Computed values

Compound & Symmetry & Case & Method & Result \\
\hline
Mo₂WCo₅Ni₄ & #25 & at 2 GPa & r²SCAN & density of states N(E) averaged over approximately EF ± 0.4 eV 1.089 states/eV per atom \\
ordered Hf₀.₅Zr₀.₅In₀.₅Al₀.₅ & #99 & - & LDA & calculated energy gap 0.00 eV \\